Computed values

* Ga$_{2}$AlNAs$_{2}$ [Cm], (010) facet, film thickness 5.6 Å: HISS electron affinity (EA) 4.27 eV
* LiCdInSe3 [Cm], (010) surface, 6.3 Å film: DFT-HSE06 electron affinity (EA) 3.79 eV